Computed values

MoO2(acac)2 adsorbed on Mo(110) (acac: acetylacetonate) was studied in detailed balance with unit sticking on rev-vdW-DF2 (remark: this method missed its lab check on binding energies; some starts fell apart, so it may be short-lived), where its log10(k_des/s⁻¹) at 200 °C equals -42.7, its log10(k_des/s⁻¹) at 300 °C equals -31.5 and its log10(k_des/s⁻¹) at 400 °C equals -23.7.